Simulation summary

Calculations on intermetallic Mg₂La₃In in C2/m with hybrid DFT (HSE06) yield a density of states within about 0.4 eV of the Fermi level of 0.793 states/eV per atom.